First-principles data

(010)-oriented Rb4Au2O surface (space group C2/m, no. 12), film 4.3 angstroms in thickness by DFT-HSE06 → calculated band gap 2.11 eV
Al2SiTe (space group I-42d) by DFT-r2SCAN → energy of formation -0.20 eV per atom
Sc2CoSi2 (space group C2/m, no. 12), Bi substituting for Si (next to 1 Co, 7 Sc and 1 Si), dopant: Bi, 12.5% by DFT-PBEsol → density of states within about 0.4 eV of the Fermi level 0.673 states/eV per atom
Ga8Se5S3 (space group P3m1) by HSE06+D3(BJ) → calculated widest gap near the Fermi level 1.988 eV, calculated gap between filled and empty levels 1.988 eV
ordered In0.75Ga0.25Sb (space group P-4m2, no. 115), neutral Sb interstitial, 32-atom cell, chemical potentials of the pure elements by DFT-r2SCAN (remark: doubtful) → defect formation energy 2.77 eV
ScCu6Si2 (space group P4/mmm) by DFT (LDA) → density of states within about 0.4 eV of the Fermi level 0.342 states/eV per atom
ZrCuGaSe3 (space group Cmcm, no. 63) by PET-OMAD-S (machine-learned potential) → volume 20.8 Å³ per atom
(100)-oriented Ba2AuSe surface (space group Cmcm, no. 63), film 11.3 angstroms in thickness by DFT-HSE06 → work function 2.36 eV
CoPTe (space group Pca21), (100) surface, 8.7 Å film by DFT-PBEsol → surface energy 0.98 J/m²
Cr4Fe (space group C2/m), (010) surface, 8.0 Å film by DFT-r2SCAN (remark: doubtful) → surface energy 3.23 J/m²
(010)-oriented R-niobium pentoxide surface, film 7.6 angstroms in thickness by DFT-HSE06 → mean distance to the nearest neighbour 1.820 Å, distance between the film's outermost nuclei 6.073 Å, shortest distance between two atoms 1.775 Å
(010)-oriented MnP-type tungsten phosphide surface (space group Pnma, no. 62), film 4.8 angstroms in thickness by DFT-r2SCAN → density of states within about 0.2 eV of the Fermi level 0.477 states/eV per atom
Cs2Cu2Cd2SeS3 (space group Cm) by DFT-HSE06 (remark: doubtful: the cell and its end members may not have kept one structure) → energy of mixing from CsCuCdSe2 and CsCuCdS2 in the Cmme structure 1.497 meV/atom
Cs5HBr4 (space group Fmmm, no. 69) by DFT-HSE06 → calculated widest gap near the Fermi level 3.683 eV, calculated gap between filled and empty levels 3.683 eV
Ta2Si (ditantalum silicide) (space group I4/mcm, no. 140), Rh substituting for Si, 1/8 substitution by MVS → density of states within about 0.4 eV of the Fermi level 0.506 states/eV per atom
Y4Ga3Au (space group Cm, no. 8) by DFT-HSE06 → energy of formation -0.77 eV per atom